First-principles data

Within DFT-HSE06, Zn replacing Al neighboring Si replacing Al in α-aluminum oxide (charge -1, spin 1/2, about C1 symmetry, nucleus: O with 3 Al at 1.80 to 1.91 Å, 2.3 Å from the atom with the most spin) (remark: this charge is never the stable one) is found to have a net p spin on the atom (in its PAW sphere) of 0.054 electrons.
Si replacing Al neighboring Be replacing Al in aluminum nitride (charge +1, spin 1/2, about Cs symmetry, nucleus: Be with 3 N at 1.70 to 1.78 Å, part of the defect, 2.59 Å from the atom with the most spin) was studied in DFT-HSE06, where its net p spin on the atom (in its PAW sphere) equals -0.001 electrons.
Rh replacing Ga in gallium nitride (charge 0, spin 1, about C3v symmetry, nucleus: N with 3 Ga at 1.92 to 1.95 Å and 1 Rh at 2.07 Å, 2.07 Å from the atom with the most spin, mean of 3 alike) was studied in DFT-HSE06, where its net p spin on the atom (in its PAW sphere) equals 0.111 electrons.
Li in an interstitial position neighboring C replacing O in β-gallium(III) oxide (charge 0, spin 1/2, on the O site with 4 Ga at a mean 2.01 Å, about C1 symmetry, nucleus: O with 3 Ga at 1.84 to 1.96 Å, 3.03 Å from the atom with the most spin) was studied in DFT-HSE06 (remark: this charge is never the stable one), where its net p spin on the atom (in its PAW sphere) equals 0.021 electrons.
Within DFT-HSE06, N replacing O neighboring Ga replacing Zr in monoclinic zirconium dioxide (charge -1, spin 1/2, on the O site with 3 Zr at a mean 2.09 Å, about C1 symmetry, nucleus: N with 1 Ga at 1.98 Å and 2 Zr at 2.20 to 2.21 Å, part of the defect and with the most spin) (remark: this charge is never the stable one) is found to have a net p spin on the atom (in its PAW sphere) of 0.543 electrons.
Vanadium (V, which isn't a vacancy) on Hf's site in monoclinic HfO2 [P21/c] (charge -1, spin 1, about C1 symmetry, nucleus: O with 3 Hf at 2.12 to 2.18 Å and 1 V at 2.30 Å, 2.3 Å from the atom with the most spin) was studied in DFT-HSE06, where its net p spin on the atom (in its PAW sphere) equals -0.008 electrons.